First-principles data

bare Ti(0001) slab, surface Ti atom (bonded to H and 9 Ti, and to O of the adsorbate; 0.1 Å above the adsorbate-free surface's top heavy atom; one of 2 alike) beside reacted EtOH (split into C2H5O (on Ti) and H (on Ti)), adsorbate coverage of 0.84 per nm² | r2SCAN+rVV10 (remark: other products may be lower) | bond length Ti-H: 2.03 Å | shortest bond length Ti-Ti: 2.76 Å | longest bond length Ti-Ti: 3.05 Å | bond length Ti-O (to the adsorbate): 2.14 Å